Computed values

## SrY2Ga2O7 (I4/mmm), start: r²SCAN
G0W0@r²SCAN results
smallest vertical quasi-particle gap at the G₀W₀ level with an r²SCAN reference: 3.89 eV
ΔE<sub>g</sub> (direct minus fundamental, G0W0 from r²SCAN): 0.17 eV

## Hf<sub>6</sub>N<sub>7</sub>Sc<sub>2</sub> (Fm-3m)
DFT (LDA) results
rigidity modulus: 164 GPa
E-modulus: 406 GPa

## fergusonite lutetium niobate
hybrid DFT (HSE06) results
calculated band gap E<sub>g</sub>: 5.30 eV

## chalcopyrite copper gallium diselenide (I-42d)
hybrid DFT (HSE06) results
calculated min. direct gap: 1.35 eV
experiment: band gap 1.7 eV (chalcopyrite, direct)